Calculated properties

crystal	space group	case	method	remark	result
tetragonal InNiRh2C	#123	neutral v_Ni center, 30-atom supercell	TM	-	average DOS within approximately ±0.4 eV of the Fermi level 0.496 states/eV per atom
tetragonal Al4Pd3Y2Mg	#115	-	MS-PBEl	-	average DOS within approximately ±0.4 eV of the Fermi level 0.564 states/eV per atom
tetragonal GaAg2BaGe	#129	neutral v_Ba center, 30-atom supercell	r2SCAN	-	average DOS within approximately ±0.4 eV of the Fermi level 0.524 states/eV per atom
tetragonal PdPt6Mo	#123	neutral v_Mo center, 32-atom supercell	HSE03	-	average DOS within approximately ±0.4 eV of the Fermi level 0.838 states/eV per atom
orthorhombic Cu3PtY4	#25	-	PBEsol	-	average DOS within approximately ±0.4 eV of the Fermi level 0.758 states/eV per atom; modulus of rigidity (Hill average) 25.08 GPa; Young's modulus E in the Hill approximation 68.27 GPa; Poisson's ratio (Hill) 0.361; longitudinal sound speed in the polycrystalline material 3.970 km s⁻¹; polycrystalline shear wave velocity 1.850 km s⁻¹
trigonal NbS	#164	Zr_Nb center, 1 of 18 replaced	HSE06	-	average DOS within approximately ±0.4 eV of the Fermi level 0.485 states/eV per atom
rhombohedral TlSc3B	#166	Se_B center, 1 of 7 replaced	HISS	-	average DOS within approximately ±0.4 eV of the Fermi level 0.451 states/eV per atom
tetragonal Ag2Au4Ca	#139	neutral Ag_i center, 28-atom supercell	r2SCAN+D3(BJ)	-	average DOS within approximately ±0.4 eV of the Fermi level 0.284 states/eV per atom
hexagonal InTa3B2	#194	Hf_Ta center (3-fold site), 1 of 18 replaced	LDA	-	average DOS within approximately ±0.4 eV of the Fermi level 0.299 states/eV per atom
MoNi3	P63/mmc	-	r2SCAN	-	average DOS within approximately ±0.4 eV of the Fermi level 1.011 states/eV per atom
trigonal Sc2C	#164	Ag_Sc center, 1 of 18 replaced	rev-vdW-DF2	-	average DOS within approximately ±0.4 eV of the Fermi level 0.751 states/eV per atom
CuAl2-type In2Ag	-	-	r2SCAN	doubtful	average DOS within approximately ±0.4 eV of the Fermi level 0.346 states/eV per atom
Ca2ZrPd9	P4/mmm	neutral Pd interstitial, 24-atom cell	LDA	-	average DOS within approximately ±0.4 eV of the Fermi level 0.658 states/eV per atom
Zr3V2Ge3	P63/mcm	neutral Zr interstitial, 32-atom cell	HSE06	-	average DOS within approximately ±0.4 eV of the Fermi level 0.405 states/eV per atom
tetragonal Pt2YLa2	#127	neutral v_Y center, 30-atom supercell	HSE06	-	average DOS within approximately ±0.4 eV of the Fermi level 0.718 states/eV per atom
orthorhombic Sn7ScRh4	#74	mid pair	PBEsol	-	average DOS within approximately ±0.4 eV of the Fermi level 0.439 states/eV per atom; pair association energy (negative favors association) 0.252 eV